Computed values

## trigonal Mg3Al6Pb2C5 (magnesium aluminum lead carbide) (P-3m1), wavelength: 633, thickness: 10
r2SCAN+rVV10, from the optical spectrum results
intraband plasma energy ħω_p: 5.07 eV